Simulation summary

Σ31 (51-60) twin boundary in WC-type TaN | PBEsol (remark: not checked against measurements; a lower structure may exist) | interfacial energy of the grain boundary: 2.525 J m-2
Σ19 (532)[-111] STGB of CsCl-type NiAl | RPBE (remark: not checked against measurements; may depend on the cell's size) | interfacial energy of the grain boundary: 0.871 J m-2
Σ29 (520)[001] symmetric tilt grain boundary in bcc W | r²SCAN (remark: this method missed its lab check) | specific grain boundary energy: 2.83 J m-2 | interfacial excess volume per unit area: 0.35 angstrom
(114)[1-10] symmetric tilt grain boundary in WSi2 with the C11b structure | PBEsol (remark: not checked against measurements) | interfacial energy of the grain boundary: 2.010 J m-2
Σ9 (221)[1-10] symmetric tilt grain boundary in CsCl-type IrAl | RPBE (remark: not checked against measurements) | interfacial energy of the grain boundary: 1.288 J m-2
(411) TB in C11b MoSi2 | RPBE (remark: not checked against measurements) | interfacial energy of the grain boundary: 1.783 J m-2
(-131) twin grain boundary in monoclinic HfO2 | r²SCAN (remark: not checked against measurements) | interfacial energy of the grain boundary: 1.356 J m-2 | grain boundary excess volume per unit area: 0.22 angstrom
the asymmetric 52.2° grain boundary (3 -4 0)/(2 -11 10) (Σ75) in CsCl-type RhAl | PBEsol (remark: not checked against measurements) | specific grain boundary energy: 1.66 J m-2
Σ3 [1-10](111) symmetric tilt grain boundary in fcc Au | r²SCAN (remark: this method missed its lab check; sensitive to the k-points) | interfacial energy of the grain boundary: 0.016 J m-2 | grain boundary excess volume per unit area: 0.02 angstrom
Σ49 (853)[-111] symmetric tilt grain boundary in fcc Al | r²SCAN (remark: this method missed its lab check) | specific grain boundary energy: 0.674 J m-2 | interfacial excess volume per unit area: 0.42 angstrom
(311) twin boundary in rutile SnO2 | r²SCAN (remark: not checked against measurements) | interfacial energy of the grain boundary: 1.035 J m-2 | grain boundary excess volume per unit area: 0.14 angstrom
Σ25 (534)[11-2] symmetric tilt grain boundary in fcc Ir | r²SCAN (remark: this method missed its lab check) | specific grain boundary energy: 1.595 J m-2 | interfacial excess volume per unit area: 0.30 angstrom
Σ7 (321)[-111] symmetric tilt grain boundary in fcc Cu | PBEsol (remark: the same calculation in r2SCAN missed its lab check) | interfacial energy of the grain boundary: 0.993 J m-2
Σ3 (7 7 -11)/(-5 -5 13) [1-10] asymmetric tilt grain boundary in rhodium, fcc phase | r²SCAN (remark: this method missed its lab check) | specific grain boundary energy: 1.159 J m-2 | interfacial excess volume per unit area: 0.26 angstrom
asymmetric 48.2° grain boundary (5 -7 1)/(-1 -1 1) (Σ15) in fluorite AuAl2 | RPBE (remark: not checked against measurements) | specific grain boundary energy: 0.76 J m-2
β-Sn (221)[1-10] symmetric tilt grain boundary | r²SCAN (remark: this method missed its lab check; r2SCAN puts another bulk phase lower; the boundary is a wide layer) | interfacial energy of the grain boundary: 0.251 J m-2 | grain boundary excess volume per unit area: 0.42 angstrom